Simulation summary

formula; space group; method; formation enthalpy [eV atom⁻¹]; lab value
zirconium diiodide; #11; HSE06; -1.05; ZrI2 (phase not stated): formation enthalpy = -259.41 kJ/mol (298 K)
PtScSi; #189; r²SCAN; -1.22; -